With MS-B86bl, we obtain for cubic Pt3Zr (under biaxial strain of +1.5% in the (001) plane) a density of states within about 0.2 eV of the Fermi energy of 0.114 states/eV per atom, an elastic strain energy of 8.010 meV per atom and an average of the two in-plane principal stresses (tension taken as positive) of 5.200 GPa.
With SG4, we obtain for Pt3Ca2Si (R-3m, rhombohedral) a density of states within about 0.2 eV of the Fermi energy of 0.466 states/eV per atom.
Calculations on Fe7Mn (Fm-3m, cubic) (constrained to the MnNi7 lattice) with DFT-LDA yield a density of states within about 0.2 eV of the Fermi energy of 1.779 states/eV per atom and a highest spin moment of any atom of 0.000 μB.
Calculations on ZnLaAsN (R3m, rhombohedral) with r2SCAN+D3(BJ)-ATM+SOC yield a density of states within about 0.2 eV of the Fermi energy of 0.775 states/eV per atom and a mean Fermi velocity ⟨vF⟩ of 2.732 10⁵ m/s.